According to PBE+U, Al8Gd3Rh3 (Immm) has a total magnetic moment per atom of 1.56 Bohr magnetons per atom.
According to PBE+U, Eu2MgRu2 (P4/mbm) has a total magnetic moment per atom of 3.09 Bohr magnetons per atom.
At the GGA-PBE level, CrLaPb (P6_3/mmc) shows a total magnetic moment per atom of 1.37 Bohr magnetons per atom.
According to GGA-PBE, zircon GdO4V (-1% biaxial strain in the (001) plane) has a total magnetic moment per atom of 1.17 Bohr magnetons per atom.